According to EAM (force field), orthorhombic CoPt₃Cu₂ in Pmm2 has a volume per atom of 13.1 Å3/atom. At the DFT-PBEsol level, orthorhombic Pd₈InGa₂ in Immm shows a ΘD (elastic) of 300.0 K. At the HISS level, a (001)-cut slab of Fe₄Al₃ (about 10 Å thick ({100} on the underlying cubic axes)) (remark: doubtful) shows a work function of 3.49 eV. At the DFT (r2SCAN) level, a neutral Nb-site vacancy (V_Nb) in trigonal TiNbCSn in P3̄m1 (32-atom cell) shows a density of states N(E) averaged over approximately EF ± 0.4 eV of 0.469 states/eV per atom. At the DFT (r2SCAN) level, a substitutional Zr impurity at the Ta site (Zr_Ta) in hexagonal Ta₂WMoP₄ in P6̄m2 (1 in 8) shows a density of states N(E) averaged over approximately EF ± 0.4 eV of 0.392 states/eV per atom. According to DFT (r2SCAN), a substitutional Ca impurity at the Ti site (Ca_Ti) in LiNbO3-type ZnTiO₃ in R3c (1 in 8) has an a-axis lattice constant of 5.114 Å, a unit-cell edge length c of 13.96 Å, an average distance from the dopant site to its 3 nearest neighbors of 2.189 Å and a change in cell volume per atom of 2.794 %. At the HISS level, tetragonal Nb₂FePtSn₂ in I4̄2d shows a calculated max. energy gap near EF of 1.331 eV and a calculated energy separation between the highest filled and lowest empty states of 1.331 eV. According to HISS, a substitutional Bi impurity at the Ta site (Bi_Ta) (next to 4 Ta and 12 V) in trigonal HfTa₃V₈ in P3m1 (11.1% Bi) has a density of states N(E) averaged over approximately EF ± 0.4 eV of 0.628 states/eV per atom.